Calculated properties

Formula & Space group & Method & Remark & Result \\
\hline
MnNbO$_{4}$ & Cmmm & DFT-PBEsol & not the ground state & θ$_{D}$ from elastic constants 564.8 K \\
CoCu & R$\bar{3}$m & DFT-PBEsol & - & atomic volume 10.9 Å3/atom \\